When ZrTi₂O in Imma is calculated with LDA (remark: doubtful: the cells may differ in a second way, such as a distortion that only some of them made, so their differences needn't come from the stated change), the enthalpy of formation is -1.68 eV per atom. We ran PET-OMat-S (machine-learned potential) on Ti₂Au in I4/mmm and found that its lowest Γ-point phonon frequency excluding acoustic modes (imaginary reported as negative) is 118.8 cm^-1. We ran PBEsol on CdZn₄SSe₄ in R3m and found that its lowest Γ-point phonon frequency excluding acoustic modes (imaginary reported as negative) is 30.44 cm^-1. We ran RPA@r2SCAN on YNi₄Cu in F-43m and found that its enthalpy of formation is -0.28 eV per atom. When WRu₂ in P-1 is calculated with HSE06, the near-Fermi-level density of states (DOS, window half-width ≈ 0.2 eV) is 0.561 states/eV per atom, the VRH shear modulus G is 136.7 GPa, the Hill-averaged Young's modulus is 359.9 GPa, the νH is 0.316, the longitudinal sound velocity vl (polycrystalline) is 5.834 km/s and the transverse elastic wave velocity in the polycrystal is 3.025 km/s. We ran PBEsol on NiAs-type CoSb in P63/mmc and found that its bulk modulus is 153 GPa. We ran r2SCAN+D4 on LiMg₂GaS₄ in I-42m and found that its orientationally averaged effective hole mass (harmonic average) is 0.751 m_e. When Mg₂TiAl in P4/mmm (cell parameters taken from Mg₂TiSn) is calculated with r2SCAN, the basal-plane ρλ is 15.64 10⁻¹⁶ Ω m² and the ρ0λ along c is 19.86 10⁻¹⁶ Ω m².